| crystal | space group | method | result |
|---|---|---|---|
| Y5Ga2Sn2 | Cmce | r²SCAN | electrons per atom (filled shells, Sn 5s) 1.4; band centre from the Fermi level (filled shells, Sn 5s) -7.11 eV; electrons per atom (filled shells, Sn 5p) 3.1; band centre from the Fermi level (filled shells, Sn 5p) -1.67 eV |
| Ac3AlVS7 | P63 | r²SCAN | electrons per atom (filled shells, S 3p) 4.7; band centre from the valence band top (filled shells, S 3p) -3.07 eV |
| EuAgP4O12 | P21/c | r²SCAN | electrons per atom (filled shells, Ag 4d) 9.9; band centre from the valence band top (filled shells, Ag 4d) -0.92 eV; electrons per atom (filled shells, Eu 5d) 1.1; band centre from the valence band top (filled shells, Eu 5d) -4.58 eV; electrons per atom (filled shells, Eu 4f) 6.2; band centre from the valence band top (filled shells, Eu 4f) -1.26 eV |
| V6CrFe | Cmmm | r²SCAN | electrons per atom (filled shells, V 3d) 4.0; band centre from the Fermi level (filled shells, V 3d) -1.60 eV; electrons per atom (filled shells, Cr 3d) 5.2; band centre from the Fermi level (filled shells, Cr 3d) -1.81 eV; electrons per atom (filled shells, Fe 3d) 6.8; band centre from the Fermi level (filled shells, Fe 3d) -2.32 eV |
| BaRuCl6 | C2/c | r2SCAN+rVV10 | electrons per atom (filled shells, Ba 5p) 6.0; band centre from the valence band top (filled shells, Ba 5p) -11.69 eV; electrons per atom (filled shells, Ru 4d) 6.3; band centre from the valence band top (filled shells, Ru 4d) -3.34 eV; electrons per atom (filled shells, Cl 3p) 5.4; band centre from the valence band top (filled shells, Cl 3p) -2.70 eV |
| La6As4P | Cmcm | r2SCAN+rVV10 | electrons per atom (filled shells, La 5d) 2.0; electrons per atom (filled shells, La 4f) 0.1; band centre from the Fermi level (filled shells, La 4f) -2.06 eV; electrons per atom (filled shells, As 4s) 1.5; band centre from the Fermi level (filled shells, As 4s) -10.38 eV; electrons per atom (filled shells, As 4p) 3.7 |
| Sr3La3YTe8 | R-3m | r2SCAN+rVV10 | electrons per atom (filled shells, La 5d) 2.0; electrons per atom (filled shells, La 4f) 0.2; band centre from the Fermi level (filled shells, La 4f) -2.80 eV; electrons per atom (filled shells, Y 4d) 1.9; electrons per atom (filled shells, Te 5s) 1.7; band centre from the Fermi level (filled shells, Te 5s) -11.90 eV |
| KAgHfTe3 | P21/m | r2SCAN+rVV10 | electrons per atom (filled shells, K 3p) 6.0; band centre from the valence band top (filled shells, K 3p) -14.53 eV; electrons per atom (filled shells, Ag 4d) 9.9; band centre from the valence band top (filled shells, Ag 4d) -4.73 eV; electrons per atom (filled shells, Hf 5d) 2.8; electrons per atom (filled shells, Te 5s) 1.8 |
| La3FeO7 | Cmcm | r2SCAN+U | electrons per atom (filled shells, La 5d) 1.1; band centre from the Fermi level (filled shells, La 5d) -2.19 eV; electrons per atom (filled shells, La 4f) 0.2; band centre from the Fermi level (filled shells, La 4f) -1.24 eV; electrons per atom (filled shells, Fe 3d) 5.6; band centre from the Fermi level (filled shells, Fe 3d) -5.36 eV |
| Ba2Ag6AuZn | C2/m | r²SCAN | electrons per atom (filled shells, Zn 3d) 10; band centre from the Fermi level (filled shells, Zn 3d) -7.50 eV |
| Li2Pt | P6/mmm | r²SCAN | electrons per atom (filled shells, Pt 5d) 9.4; band centre from the Fermi level (filled shells, Pt 5d) -2.86 eV |
| AgAlSeS | Cc | r²SCAN | electrons per atom (filled shells, Ag 4d) 9.9; band centre from the valence band top (filled shells, Ag 4d) -2.80 eV; electrons per atom (filled shells, Al 3p) 1.6; electrons per atom (filled shells, Se 4p) 4.8; band centre from the valence band top (filled shells, Se 4p) -2.55 eV; electrons per atom (filled shells, S 3p) 4.8 |
| LiAgTiF6 | P-31c | r²SCAN | electrons per atom (filled shells, Ag 4d) 9.9; band centre from the valence band top (filled shells, Ag 4d) -0.57 eV; electrons per atom (filled shells, Ti 3d) 1.7; band centre from the valence band top (filled shells, Ti 3d) -5.45 eV; electrons per atom (filled shells, F 2p) 5.6; band centre from the valence band top (filled shells, F 2p) -4.29 eV |
| Pd4PtAu4 | I4/mmm | r²SCAN | electrons per atom (filled shells, Pd 4d) 9.4; band centre from the Fermi level (filled shells, Pd 4d) -2.20 eV; electrons per atom (filled shells, Pt 5d) 9.1; band centre from the Fermi level (filled shells, Pt 5d) -2.53 eV; electrons per atom (filled shells, Au 5d) 9.7; band centre from the Fermi level (filled shells, Au 5d) -4.01 eV |
| Tl3Bi2I9 | P21/c | r2SCAN+rVV10 | electrons per atom (filled shells, I 5p) 5.2; band centre from the valence band top (filled shells, I 5p) -1.38 eV |
| Cs2LiAsBr6 | Fm-3m | r2SCAN+rVV10 | electrons per atom (filled shells, Cs 5p) 6.0; band centre from the valence band top (filled shells, Cs 5p) -6.66 eV; electrons per atom (filled shells, As 4s) 2.0; band centre from the valence band top (filled shells, As 4s) -9.41 eV; electrons per atom (filled shells, As 4p) 2.4; electrons per atom (filled shells, Br 4p) 5.5 |
| LiBaGaAs2 | C2/m | r²SCAN | electrons per atom (filled shells, Ba 5p) 6.0; band centre from the valence band top (filled shells, Ba 5p) -13.78 eV; electrons per atom (filled shells, Ga 4s) 1.1; band centre from the valence band top (filled shells, Ga 4s) -6.95 eV; electrons per atom (filled shells, Ga 4p) 2.0; electrons per atom (filled shells, As 4s) 1.6 |
| Co7Ni9 | Pm-3m | r²SCAN | electrons per atom (filled shells, Co 3d) 7.7; band centre from the Fermi level (filled shells, Co 3d) -2.98 eV; electrons per atom (filled shells, Ni 3d) 8.8; band centre from the Fermi level (filled shells, Ni 3d) -2.34 eV |
| PtAu2 | I4/mmm | r²SCAN | electrons per atom (filled shells, Pt 5d) 9.1; band centre from the Fermi level (filled shells, Pt 5d) -2.54 eV; electrons per atom (filled shells, Au 5d) 9.7; band centre from the Fermi level (filled shells, Au 5d) -4.24 eV |
| La5CoSn2 | Pbam | r²SCAN | electrons per atom (filled shells, La 5d) 2.1; band centre from the Fermi level (filled shells, La 5d) -1.49 eV; electrons per atom (filled shells, La 4f) 0.2; band centre from the Fermi level (filled shells, La 4f) -1.20 eV; electrons per atom (filled shells, Co 3d) 7.9; band centre from the Fermi level (filled shells, Co 3d) -1.78 eV |
| LaYbSe3 | Cmcm | r2SCAN+rVV10 | electrons per atom (filled shells, La 5d) 1.8; electrons per atom (filled shells, La 4f) 0.2; band centre from the Fermi level (filled shells, La 4f) -1.35 eV; electrons per atom (filled shells, Yb 5d) 2.0; electrons per atom (filled shells, Yb 4f) 13.3; band centre from the Fermi level (filled shells, Yb 4f) -1.45 eV |
| CsRb2CoCl5 | I4/mcm | r2SCAN+U+rVV10 | electrons per atom (filled shells, Cs 5p) 6.0; band centre from the valence band top (filled shells, Cs 5p) -6.15 eV; electrons per atom (filled shells, Rb 4p) 6.0; band centre from the valence band top (filled shells, Rb 4p) -8.80 eV; electrons per atom (filled shells, Co 3d) 7.2; band centre from the valence band top (filled shells, Co 3d) -2.85 eV |
| Rb2Y2HfSe6 | C2/m | r2SCAN+rVV10 | electrons per atom (filled shells, Rb 4p) 6.0; band centre from the valence band top (filled shells, Rb 4p) -10.67 eV; electrons per atom (filled shells, Y 4d) 1.8; electrons per atom (filled shells, Hf 5d) 2.5; electrons per atom (filled shells, Se 4p) 4.8; band centre from the valence band top (filled shells, Se 4p) -1.82 eV |
| BaNd2PtO5 | P4/mbm | r²SCAN | electrons per atom (filled shells, O 2p) 5.0; band centre from the valence band top (filled shells, O 2p) -3.00 eV |